Calculated properties

crystal & system & theory & remark & +2/+1 trap level above the valence band edge of 4H-SiC [eV] \\
\hline
C dangling bond (backed by three C, a C on a Si site of the top layer) with P in place of the C near the interface of SiO2 on the polar faces of 4H-SiC (model 4) & Si-face (0001) 4H-SiC under study at interface 1 with SiO₂, defect depth 1.1 Å in the 4H-SiC & DFT-r2SCAN & one site in one model; one charge is only metastable; the same calculation in HSE06 missed its lab check & -0.51 \\